With r2SCAN+rVV10, we obtain for 2H-MoSe2 (P63/mmc) substitutionally doped with bromine to 5.0×10²⁰ cm⁻³ (1.56% of the selenium sites) (bulk layered crystal, periodic array of neutral dopants, at the undoped r2SCAN+rVV10 lattice, site symmetry 3m) (remark: not checked against measurements) a mean nearest-neighbour distance of bromine of 2.619 Å, a distance of Br from the ideal lattice position of 0.10 Å and an average nearest-neighbor distance of the replaced atom in the undoped crystal of 2.530 Å.